Sn2ZnO3 (space group Pmmn) by SOGGA (remark: doubtful: it includes the strain energy of another functional's geometry) → ΔH_f -1.21 eV/atom
A15 triniobium germanide (space group Pm-3n), iridium atom occupying a germanium lattice site, 6.25% Ir doping by GGA-PBEsol → DOS within ~0.4 eV of E_F 0.996 states/eV per atom
Y2AgGe2 (space group P4/mbm), neutral antisite germanium on the silver sublattice, calculated in a cell of 30 atoms by r²SCAN → DOS within ~0.4 eV of E_F 0.368 states/eV per atom
RuNi3Si8 (space group Fmmm), Ga substituting for Si, 1 in 16 by rMS-RPBEl → DOS within ~0.4 eV of E_F 0.246 states/eV per atom
Hf6CO2 (space group P-31m) by vdW-DF2 → ΔH_f -1.42 eV/atom
TiNbMoZn (space group P4mm) by r²SCAN → DOS within ~0.2 eV of E_F 0.815 states/eV per atom, Fermi-surface average of v_F 2.868 10⁵ m/s
ordered MoSe1.5Te0.5 (space group Pm), neutral antisite selenium on the tellurium sublattice, 24-atom simulation cell, with respect to the elemental phases by LDA (remark: doubtful: it includes the strain energy of another functional's geometry) → ΔE_f -0.27 eV
La5NS4 (space group I4/mmm), (110) surface, 5.7 Å thick by GGA-PBEsol → DOS within ~0.2 eV of E_F 0.490 states/eV per atom
HfW2RuO8 (space group Cmm2), nitrogen atom occupying an oxygen lattice site (site 1 of 4), 1 out of 16 by AM05 → DOS within ~0.4 eV of E_F 0.304 states/eV per atom
Zr2ZnN (space group Cmcm), (001) surface, 4.4 Å thick by r2SCAN+SOC → DOS within ~0.2 eV of E_F 0.623 states/eV per atom
IrNiSi (space group F-43m), zinc atom occupying a silicon lattice site, 1 out of 8 by SOGGA (remark: doubtful) → substitution energy 3.11 eV
MoIr3 (space group P63/mmc) by LDA → DOS within ~0.4 eV of E_F 0.650 states/eV per atom
CdZn4S2Te3 (space group Cm), (010) surface, 8.3 Å thick by HSE → electron affinity χ 3.31 eV
TiFe2Al5 (space group I4/mmm), cadmium atom occupying an aluminum lattice site (13-fold site), 1 out of 20 by WC → DOS within ~0.4 eV of E_F 0.697 states/eV per atom, spin polarization P close to the Fermi level -54.82 %, net μ_spin per cell 15.91 Bohr magnetons, largest local magnetic moment (spin contribution) 2.165 Bohr magnetons
TiMnS4 (space group P2/m), sheet, 1 layer by BEEF-vdW → DOS within ~0.2 eV of E_F 0.180 states/eV per atom, spin polarization P close to the Fermi level -39.45 %, largest local magnetic moment (spin contribution) 2.857 Bohr magnetons
TiMnO4 (space group P2/c), (001) surface, 9.7 Å thick by r2SCAN+rVV10 (remark: not the ground state) → magnetic moment 0.50 μB/atom
Ba8RhPt3 (space group R-3m), neutral barium interstitial, 24-atom simulation cell, with respect to the elemental phases by r²SCAN → ΔE_f 1.63 eV
disilver dichromate (Ag2Cr2O7) (space group P-1), tungsten atom occupying a chromium lattice site (site 1 of 2), 1 out of 8 by r²SCAN → mean dopant–neighbour distance over the 4 closest atoms 1.795 Å
Sb6S2Se4Te3 (space group P1), neutral Se vacancy (site 1 of 4), 30-atom cell by GW (G0W0@r2SCAN) → computed largest spacing between adjacent energy levels near the Fermi level 0.656 eV, computed energy of the lowest unoccupied state relative to the highest occupied state 0.656 eV
LaZnSi (space group P63/mmc) by SevenNet-l3i5 (machine-learned potential) → elastic tensor component C44 31.32 GPa, Poisson's ratio ν_H in the Hill approximation 0.313, speed of sound (longitudinal, polycrystalline) 4.418 km/s, S-wave velocity of the polycrystalline material 2.307 km/s, Debye characteristic temperature from elastic data 271.5 K
LaGaAl3 (space group I4mm), (100) surface, 10.6 Å thick by HSE → computed energy band gap 0.00 eV
Cu3AlTe4 (space group I-42m) by BEEF-vdW → ΔH_f -0.19 eV/atom
tantalum disulphide (TaS2) (space group R-3m) by HSE06+D3(BJ) → DOS within ~0.4 eV of E_F 0.367 states/eV per atom
RbAlSbH (space group R3m), neutral H vacancy, 32-atom cell, from the pure elements by r2SCAN+D3(BJ)-ATM → ΔE_f 1.14 eV